Calculated properties

reduced-density amorphous InGaZnO4 (ρ = 4.75 g cm⁻³), O atom (bonded to 2 In and 1 Zn at 1.89 to 2.23 Å), quenched, defect-free, sample ID 6 | LAK on r2SCAN geometries (remark: such values missed their lab check; a learned potential made the glass) | ¹⁷O QCC (C_Q) 4.83 MHz
vapor-phase P(OH)3 splitting into neutral P(OH)2 and OH fragments | ωB97M-V//ωB97X-D3(BJ) (remark: not checked against measurements) | BDE at 0 K 4.52 eV
amorphous In-Ga-Zn-O (In:Ga:Zn = 1:3:2), O atom (bonded to 1 Ga and 3 Zn; 3.99 Å from the defect) at interstitial H (charge -1; as a hydroxyl; nearest metals Ga at 2.5 Å, Zn at 2.5 Å, Ga at 2.6 Å, In at 3.0 Å and Zn at 3.4 Å) | LAK on r2SCAN geometries (remark: such values missed their lab check; a learned potential made the glass; metals trap two of the electrons, and in HSE06 such forms are almost never as stable as charge +1) | ¹⁷O QCC (C_Q) -2.57 MHz
CH3 adsorbed on the (110) facet of Mo5Si3 with Si as the terminating layer | r2SCAN+rVV10//rev-vdW-DF2 (remark: the same calculation in rev-vdW-DF2 missed its lab check on binding energies) | harmonic ΔG_ads at 200 °C, 10 Pa -0.99 eV | harmonic ΔG_ads at 300 °C, 10 Pa -0.74 eV | harmonic ΔG_ads at 400 °C, 10 Pa -0.49 eV
clean RuAl(110), surface Ru atom (bonded to 6 Al and 4 Ru, and to N of the adsorbate; 0.3 Å above the adsorbate-free surface's top heavy atom; one of 2 alike) beside intact adsorbed Ti(NMe2)4, surface coverage 1.00 nm⁻² | r2SCAN ΔSCF on r2SCAN+rVV10 geometries (remark: its lab check passed, but had no case like this; its calibration, in a metal, may not carry over) | Ru 3d5/2 binding energy (referenced to the Fermi level, calibrated to one measured line) 279.00 eV
gas-phase ion-pair formation e⁻ + CuCp(NMe3) → CuCp⁻ + NMe3⁺ + e⁻ | B2GP-PLYP-D3(BJ)//ωB97X-D3(BJ) (remark: not checked against measurements; a structure keeps a stray imaginary mode) | thermochemical threshold Eth(0 K) 8.58 eV
sixth intermediate in the aqueous cleavage of the Si-N bond of Si(NH2)F2-NHSiH3 (a cluster model of silicon nitride) by water (helped by H3PO4), 3 further explicit waters, etchant at 1 mol/L, associative path; at this point: adduct | ωB97M-V/SMD//B3LYP-D4 | WBI of the Si–N bond to the leaving group 0.46 | q_IAO(central Si) 1.88 e | intrinsic atomic orbital (IAO) charge of the departing nitrogen -0.92 e
PCl3⁻ + Cl dissociation channel of electron attachment to an isolated PCl4 molecule | B2GP-PLYP-D3(BJ)//ωB97X-D3(BJ) (remark: not checked against measurements) | thermochemical threshold Eth(0 K) -0.41 eV
Ta3N5 (Cmcm, No. 63), B at the N position (B(N)), 4c Wyckoff site, 4 Ta neighbors, mean distance 2.14 Å | HSE (remark: a charge may not be stable) | ε(2-/0) − Ev 2.24 eV | Ec − ε(2-/0) 0.03 eV
gas-phase reaction HfCl4 + SiH3OSiOSiH3 → Hf(SiCl(OSiH3)2)Cl3, second reactant: a molecular model of a twofold Si, which is a silylene; surface modeled: silica | ωB97X-D3(BJ) | r(Hf···Cl) in the product (cleaved bond) 3.80 Å | Hf–Cl Mayer bond order in the product (broken bond) 0.06 | new Hf–Si bond length in the product 2.68 Å | Mayer bond order of the product's new hafnium–silicon bond 0.91 | new Si–Cl bond length in the product 2.09 Å | Mayer bond order of the product's new silicon–chlorine bond 1.07
isolated neutral Li–As diatomic system, lowest electronic state found, classical scattering, repulsive part of the potential, vs. center-of-mass energy | scalar-relativistic Hartree-Fock (remark: not checked against measurements) | momentum-transport cross section for collisions at 100 eV 1.73 Å² | momentum-transport cross section for collisions at 300 eV 0.882 Å² | momentum-transport cross section for collisions at 1000 eV 0.346 Å² | momentum-transport cross section for collisions at 3000 eV 0.130 Å²
gas-phase reaction B(NEtMe)3 + HF → BF(NEtMe)2 + HNEtMe | CCSD(T)//PBE0-D3(BJ) (remark: not checked against measurements) | molar enthalpy of reaction, Δ_rH_m, at 298 K -60.5 kJ/mol